Simulation summary

| formula | space group | theory | result |
|---|---|---|---|
| Zr-Zn-In compound ZrZnIn | Cmmm, No. 65 | r²SCAN | mean Bader basin volume (Zr) 16.9 Å³; mean Bader basin volume (Zn) 18.1 Å³; mean Bader basin volume (In) 23.7 Å³ |
| barium strontium copper arsenide BaSrCu2As4 | Amm2, No. 38 | r²SCAN | mean Bader basin volume (Ba) 25.1 Å³; mean Bader basin volume (Sr) 19.1 Å³; mean Bader basin volume (Cu) 14.6 Å³; mean Bader basin volume (As) 25.7 Å³ |
| scandium hafnium iron germanide ScHf2Fe4Ge4 | Immm, No. 71 | r²SCAN | mean Bader basin volume (Sc) 11.4 Å³; mean Bader basin volume (Hf) 14.2 Å³; mean Bader basin volume (Fe) 13.3 Å³; mean Bader basin volume (Ge) 19.3 Å³ |
| Rh-Pt compound RhPt3 | I4/mmm, No. 139 | r²SCAN | mean Bader basin volume (Rh) 13.4 Å³; mean Bader basin volume (Pt) 15.5 Å³ |